According to r²SCAN+DMFT at 600 K, CuRuO4 in Pnc2 (remark: with mostly assumed scattering) has a paramagnet's electronic thermal conductivity at 600 K by DMFT of 8.6 W/(m K).
According to r²SCAN+DMFT at 600 K, 4H-BaRhO3 in P63/mmc (remark: with mostly assumed scattering) has a paramagnet's electronic thermal conductivity at 600 K by DMFT of 4.1 W/(m K).
According to r²SCAN+DMFT at 600 K with a fixed double counting, Co12Ho2Si7 in P-6 (remark: with mostly assumed scattering) has a paramagnet's electronic thermal conductivity at 600 K by DMFT of 6.6 W/(m K).
At the r²SCAN+DMFT at 600 K level, SrNiO3 in Pm-3m (remark: with mostly assumed scattering) shows a paramagnet's electronic thermal conductivity at 600 K by DMFT of 10.2 W/(m K).
At the r²SCAN+DMFT at 600 K with a fixed double counting level, GaCo in P2_1 (remark: with mostly assumed scattering) shows a paramagnet's electronic thermal conductivity at 600 K by DMFT of 13.8 W/(m K).
At the r²SCAN+DMFT at 600 K level, Ti5Sr5O13 in P-1 (remark: with mostly assumed scattering) shows a paramagnet's electronic thermal conductivity at 600 K by DMFT of 3.0 W/(m K).
According to r²SCAN+DMFT at 600 K with a fixed double counting, Co8NbZr3 in R3m (remark: with mostly assumed scattering) has a paramagnet's electronic thermal conductivity at 600 K by DMFT of 22.6 W/(m K).
According to r²SCAN+DMFT at 600 K with a fixed double counting, Co8TaZr3 in R3m (remark: with mostly assumed scattering) has a paramagnet's electronic thermal conductivity at 600 K by DMFT of 24.0 W/(m K).
According to r²SCAN+DMFT at 600 K with a fixed double counting, GaCo3Gd3 in Cmcm (remark: with mostly assumed scattering) has a paramagnet's electronic thermal conductivity at 600 K by DMFT of 16.4 W/(m K).
At the r²SCAN+DMFT at 600 K with a fixed double counting level, AlGaFe3 in R-3m shows a paramagnet's electronic thermal conductivity at 600 K by DMFT of 9.8 W/(m K).
According to r²SCAN+DMFT at 600 K, V3N2 in R-3c (remark: with mostly assumed scattering) has a paramagnet's electronic thermal conductivity at 600 K by DMFT of 21.8 W/(m K).
According to r²SCAN+DMFT at 600 K with a fixed double counting, C15 Co2Hf (remark: with mostly assumed scattering) has a paramagnet's electronic thermal conductivity at 600 K by DMFT of 26.9 W/(m K).
According to r²SCAN+DMFT at 600 K, BiIrO4 in P21/c (remark: with mostly assumed scattering) has a paramagnet's electronic thermal conductivity at 600 K by DMFT of 8.3 W/(m K).
According to r²SCAN+DMFT at 600 K, Ti4CrN5 in I4/mmm (remark: with mostly assumed scattering) has a paramagnet's electronic thermal conductivity at 600 K by DMFT of 35.3 W/(m K) and a paramagnet's power factor at 600 K by DMFT of 0.0 μW/(cm K²).